Simulation summary

HSE12s+SOC gives Ti3TaGe2 [P2/m] a volume per atom of 15.9 Å^3/atom. HSE06+D3 gives phosphonium bromide [P4/nmm] (+4.5% shear strain between [100] and [001]) a softest optical mode frequency at q = 0 (negative if unstable) of 61.00 cm^-1. optB88-vdW gives CaZn2In intermetallic [Fm-3m] a mean density of states in a window of roughly ±0.2 eV centred on EF of 0.329 states/eV per atom. PET-MAD-S 1.6 (machine-learned potential) predicts that ClS2ScSr [C2/m] has a softest optical mode frequency at q = 0 (negative if unstable) of -44.45 cm^-1. optB88-vdW predicts that WMo3Se4Te4 [P3m1] (+2.25% shear strain between [1-100] and [11-20]) has a strain energy of 2.060 meV per atom and a shear stress τ of 1.169 GPa. r²SCAN predicts that GeNi4Si [P4/mmm] has a softest optical mode frequency at q = 0 (negative if unstable) of 147.6 cm^-1. As measured, Mg2Ge (Fm-3m) has a formation enthalpy of -115 kJ/mol (298 K, derived from thermodynamic data). PET-MAD-S 1.6 (machine-learned potential) gives magnesium germanide [P-62m] a ΔEf of -0.26 eV/atom. WC gives SnGeSi8 [Cm] (remark: doubtful: the gap is so narrow that the bands may be inverted) an orientationally averaged effective hole mass (harmonic average) of 0.196 m0. PET-MAD-S 1.6 (machine-learned potential) gives CaPdZnGe (calcium palladium zinc germanide) [R3m] a softest optical mode frequency at q = 0 (negative if unstable) of 87.23 cm^-1. r²SCAN gives Ta5Co intermetallic [Cmmm] a magnetic moment per atom of 0.14 μB/atom. LDA gives As4GePb2Sn [I-4] (remark: doubtful: it includes the strain energy of another functional's geometry) a ΔEf of 0.15 eV/atom. PBEsol predicts that AlMo5 [Cmmm] has a bulk modulus K of 239 GPa. DD-r2SCANH predicts that Cd3HgS2Se2 [R3m] has a computed lowest direct band-gap energy E_dir of 1.196 eV. PBEsol gives ZrTiAl6 intermetallic [P-6m2] a ΔEf of -0.36 eV/atom. TM predicts that Sc3Hf2AlRh6 intermetallic [Immm] has a volume per atom of 16.2 Å^3/atom. SevenNet-0 (machine-learned potential) gives Sc4HfZrCo6 intermetallic [I4/mmm] a volume per atom of 15.5 Å^3/atom. In the lab, Si0.8Ge0.2 (alloy, amorphous) shows an optical gap of 1.62 eV (film, hydrogenated (a-Si1-xGex:H), glow discharge). WC predicts that GeSi4 [C2/m] has a computed band-gap energy of 0.45 eV. AM05 gives RbYLuF7 (rubidium yttrium lutetium fluoride) [Amm2] an average electron effective mass of 0.56 m0. HSE12s+SOC gives Pb4S3Se2Sn [Imm2] a volume per atom of 27.0 Å^3/atom. r²SCAN gives BeCd3Se2Te2 [Cmm2] a ΔEf of -0.62 eV/atom. HSE06 predicts that CaCdF4 (calcium cadmium fluoride) [P4/mmm] has a computed band-gap energy of 6.32 eV. PBEsol predicts that Ba2CdWO6 (barium cadmium tungsten oxide) [I4/m] has a volume per atom of 14.4 Å^3/atom. r²SCAN gives C2Ge3Si5 [R3m] a softest optical mode frequency at q = 0 (negative if unstable) of 70.36 cm^-1. r²SCAN gives half-Heusler CoGeV a computed band-gap energy of 0.93 eV.